Calculated properties

At the r2SCAN with half a core hole level, an O atom (of a hydroxyl; neighbours Ga at 1.81 Å (which has 4 O), Zn at 1.96 Å (4 O); H at 1.034 Å; 1.03 Å from the defect) at interstitial H (charge +1; as a hydroxyl; nearest metals Ga at 2.2 Å, Zn at 2.3 Å, Zn at 2.4 Å, In at 3.1 Å and Ga at 3.1 Å) in low-density non-crystalline InGaZnO4 (mass density 4.75 g/cm³) (remark: such values missed their lab check; a learned potential made the glass; includes a lasting rearrangement of the glass) shows an O K-edge absorption onset shift relative to the same atom without the defect of 1.51 eV and an O K-edge XAS centroid shift vs. the same atom in the defect-free structure of 1.34 eV.
According to LAK on r2SCAN geometries, an In atom (neighbours O at 2.08, 2.09, 2.13, 2.14 and 2.18 Å; nearest metal Zn at 2.85 Å; 5.18 Å from the defect) at an O vacancy holding one H (charge 0; as H on metal; the missing O was bonded to 2 In and 1 Zn; nearest metals In at 2.3 Å, Zn at 2.5 Å, Zn at 2.6 Å, In at 2.7 Å and In at 2.8 Å) in amorphous In-Zn oxide (In:Zn = 1:5) (remark: not checked against measurements; a learned potential made the glass; the structure isn't a minimum in HSE06; the isotropic part lacks core polarization; this form is never the stable one in HSE06) has a Fermi contact term for ¹¹⁵In of 71.7 MHz, a smallest-magnitude eigenvalue of the In-115 hyperfine matrix of 67.2 MHz, a ¹¹⁵In hyperfine coupling tensor principal component (intermediate in magnitude) of 67.7 MHz and a largest-magnitude principal value of the ¹¹⁵In hyperfine tensor of 80.2 MHz.
According to transition-state theory on optB88-vdW//r2SCAN+rVV10 (no better than guessing on published processes), the initial uptake of methoxo(methyl)bis(methylcyclopentadienyl)hafnium after the inhibitor trimethoxy(propyl)silane (100 Pa; a layer with a one-molecule gap in each cell wherever it stays) on uncovered W(110) vs. NH2/NH-terminated amorphous Si3N4 (4.3 and 4.3 per nm² respectively) (10 Pa precursor partial pressure) (remark: r2SCAN+rVV10 missed its lab check on sticking probabilities; first steps on ideal surfaces, not a film's selectivity; one patch of a glass that a learned potential made; the limits are for a further step that takes 1 s or no time; the slab has a lower form; this approach missed its lab check on selectivity) has a lower bound on the orders of magnitude by which uptake is faster on W(110) than on Si3N4 at 150 °C of 2.1 and an upper bound on log10 of the uptake-rate ratio, W(110) to Si3N4, at 150 °C of 6.7.
According to r2SCAN+SOC, La4C5Cl2 in No. 12 (structure optimized with r2SCAN, axes chosen so that a > c > b) has a ρλ (constant λ, from direction-averaged σ) of 29.1 ×10⁻¹⁶ Ω m².
According to ωB97M-V//PBE0-D3(BJ), the gas-phase reaction TeCl(OtBu) → TeCl + OtBu (remark: not checked against measurements; spin-orbit coupling is treated only roughly) has a bond dissociation enthalpy (BDE) at 298 K of 220.9 kJ/mol, a free energy change ΔG for the reaction at 298 K, 1 bar of 172 kJ/mol, a free energy change ΔG for the reaction at 500 K, 1 bar of 138 kJ/mol and a free energy change ΔG for the reaction at 700 K, 1 bar of 103 kJ/mol.
According to rev-vdW-DF2, Rh(CH3)(PF3)2* + H* → Rh(PF3)2* + CH4* on RhAl(110) (Al/Rh termination) has a breaking Rh-C bond distance at the TS of 2.31 Å, a C-H bond length in the transition state (forming bond) of 1.58 Å, an abs(ν_imag) at the TS, rigid slab of 818 cm^-1, a q_Bader(ads) at the TS of -0.88 e and an E_ZPE(TS) − E_ZPE(IS) of -0.02 eV.
At the r2SCAN molecular dynamics level, one impact of a neutral 50 eV Ar atom on clean (111)-oriented copper surface (target at 0 K, bombarded at normal incidence, line of incidence 0.71 and 1.90 Å from two Cu atoms in the top surface plane, depth zero at the highest host atom, negative on the vacuum side) (remark: one trajectory, not a mean) shows a projectile–nearest-atom separation at 0.6 fs of 4.03 Å, a projectile–nearest-atom separation at 4.6 fs of 3.41 Å, a projectile–nearest-atom separation at 8.7 fs of 2.80 Å, a projectile–nearest-atom separation at 12.8 fs of 2.19 Å, a projectile–nearest-atom separation at 17.7 fs of 1.54 Å and a projectile–nearest-atom separation at 20.7 fs of 1.31 Å.
At the CCSD(T)//ωB97X-D3(BJ) level, F⁻ formation from gaseous HfHF3 by electron-induced ion-pair dissociation, leaving HfHF2⁺ (remark: not checked against measurements) shows a thermodynamic energy threshold E_thr at 0 K of 11.49 eV.
According to ωB97M-V//PBE0-D3(BJ), the gas-phase reaction WHBr3 → WBr2 + HBr (remark: not checked against measurements; a ground state's spin is unsure) has a heat of reaction at 298 K (ΔH, negative if exothermic) of 271.9 kJ/mol, a free energy change ΔG for the reaction at 298 K, 1 bar of 227 kJ/mol, a free energy change ΔG for the reaction at 500 K, 1 bar of 196 kJ/mol and a free energy change ΔG for the reaction at 700 K, 1 bar of 165 kJ/mol.
According to r2SCAN (VASP), Ta on Al's site at the intrinsic stacking fault on (111) in Al in Fm-3m has a defect relaxation volume away from the fault, in the bulk-like region of 1.3 Å3.
At the HSE06 ΔSCF level, a Si atom (bonded to 3 C at 1.88 to 1.89 Å and 1 Si at 2.15 Å; bonded to the added Si; 5.7 Å into the 4H-SiC from the interface at the Si face (0001) of 4H-SiC) at Si on C's site (charge 0; 6.4 Å into the 4H-SiC from the interface at the Si face (0001) of 4H-SiC) in a stack of SiO2/4H-SiC (polar faces) (remark: atoms' shifts narrowly missed their lab check; one small model of the interface; the frozen core made Si's shifts 12% too large in test molecules) shows a ΔE_B(Si 2p) relative to the mean E_B inside the 4H-SiC without the defect of -0.69 eV.
At the r2SCAN+rVV10 level, a C atom (in C7H10Ru; bonded to 3 C and Ru) of the adsorbed product of the step Si-H* + Ru(EtCp)(dmpd) → Si-Ru(EtCp)* + Hdmpd (dmpd = 2,4-dimethylpentadienyl) on H–Si(100)(2×1) with one Si–H bond per dimer atom (adsorbate coverage of 0.85 per nm²) (remark: the product may have lower forms) shows a minimum C–C bond length of 1.42 Å, a C-C bond length (max) of 1.49 Å, a r(C-Ru) of 2.17 Å and a vertical distance above the highest heavy atom of the adsorbate-free surface of 3.7 Å.
According to r2SCAN+rVV10, H2 adsorbed on amorphous HfO2 with 6.7 OH per nm², carrying the product of O-H* + RuCp2 → O-Ru(C5H5)* + CpH (supercell area of 1.19 nm²) (remark: one patch of a glass that a learned potential made; the reference surface relaxed to a lower form) has a μ_cell(after adsorption) − μ_cell(before adsorption), positive for the positive end outward of 0.17 e Å and a zero-point vibrational energy correction to E_ads of 0.15 eV.
According to HSE06 on r2SCAN+rVV10 geometries, 4L MoS2 (AbA/BcB/CbC/BaB) (stacking notation starts at the bottom, capitals mark anions) (remark: not checked against measurements) has an E_v(Γ) vs. top-surface vacuum level of -5.832 eV, a layer 1 contribution to the VBM (layers counted from the bottom) of 8 %, a layer 2 contribution to the VBM (layers counted from the bottom) of 35 %, a layer 3 contribution to the VBM (layers counted from the bottom) of 43 %, a layer 4 contribution to the VBM (layers counted from the bottom) of 15 % and a conduction band edge at K with respect to the vacuum level above the slab of -4.312 eV.
According to DFT (r2SCAN), Mg on Si's site in 4H-SiC in P63mc (on the quasi-cubic site of Si, net spin 3 μB at charge +1 and 2 μB at charge 0) (remark: this method missed its lab check) has an E(0/+) - E_VBM of 0.03 eV and an E_CBM - E(0/+) of 2.58 eV.
At the HSE06-D3(BJ)//r2SCAN+rVV10 level, the reaction O-H* + O-SiMe2(NMe2)* → (O)2SiMe2* + HNMe2 (later ligand exchange; following O-H* + SiMe2(NMe2)2 → O-SiMe2(NMe2)* + HNMe2; the grafted Si is bonded to one O of the surface) on OH-terminated α-Al2O3(0001) with a bridging-OH coverage of 15.3 per nm² (surface supercell of 1.37 nm²) (remark: not checked against measurements) shows a reaction energy with products at infinite separation of 0.47 eV, a reaction energy ΔE before by-product desorption, products adsorbed of 0.02 eV and an energy of desorption of the gaseous product of 0.45 eV.